Ba<sub>2</sub>CuWO<sub>6</sub> (I4/mmm, no. 139) by r2SCAN meta-GGA -> maximum magnetic moment on an individual atom 0.71 Bohr magnetons